First-principles data

amorphous InGaZnO4 with a low mass density of 5.24 g cm⁻³, In atom (bonded to 5 O; 3.89 Å from the defect) at an O vacancy (charge 0; the missing O was bonded to 2 Ga and 1 Zn; nearest metals Ga at 1.3 Å, Ga at 1.5 Å, Zn at 3.1 Å, Ga at 3.9 Å and In at 3.9 Å) by DFT-r2SCAN (remark: such values missed their lab check, which had only other elements; a learned potential made the glass) → ¹¹⁵In quadrupolar coupling constant C_Q 129 MHz, asymmetry parameter η of the electric field gradient tensor 0.33
a-InGaZnO (In:Ga:Zn = 10:1:1), In atom (bonded to 5 O; 3.66 Å from the defect) at an O vacancy (charge 0; the missing O was bonded to 3 In; nearest metals In at 2.1 Å, In at 2.2 Å, In at 2.8 Å, In at 3.6 Å and In at 3.6 Å) by DFT-r2SCAN (remark: such values missed their lab check, which had only other elements; a learned potential made the glass; it may ionize in a larger cell; includes a lasting rearrangement of the glass) → ¹¹⁵In quadrupolar coupling constant C_Q -137 MHz, asymmetry parameter η of the electric field gradient tensor 0.24
a-InGaZnO (In:Ga:Zn = 3:2:1), In atom (bonded to 5 O; to 6 O without the defect; 2.70 Å from the defect) at an O vacancy holding one H (charge -1; as H on metal; the missing O was bonded to 4 In; nearest metals In at 1.9 Å, In at 2.1 Å, In at 2.4 Å, In at 2.9 Å and Ga at 3.5 Å) by LAK on r2SCAN geometries (remark: such values missed their lab check, which had only other elements; a learned potential made the glass; it may ionize in a larger cell; metals trap two of the electrons, and in HSE06 such forms are almost never as stable as charge +1) → ¹¹⁵In quadrupolar coupling constant C_Q 427 MHz
a-InGaZnO (In:Ga:Zn = 2:1:3), In atom (bonded to 6 O; 2.68 Å from the defect) at interstitial H (charge +1; as a hydroxyl; nearest metals In at 2.7 Å, In at 2.8 Å, Zn at 2.8 Å, Zn at 2.8 Å and Ga at 3.1 Å) by LAK on r2SCAN geometries (remark: such values missed their lab check, which had only other elements; a learned potential made the glass; includes a lasting rearrangement of the glass) → ¹¹⁵In quadrupolar coupling constant C_Q 74 MHz